First-principles data

A15 trimolybdenum silicide (Pm-3n), +3% equibiaxial strain in (001), other strain components zero by r2SCAN -> strain energy 47.42 meV per atom, average in-plane stress (tensile positive) 16.43 GPa
Ti2ZrSe5Te (P3m1), +1.5% biaxial strain in the (0001) plane by optPBE-vdW -> strain energy 3.247 meV per atom, average in-plane stress (tensile positive) 1.534 GPa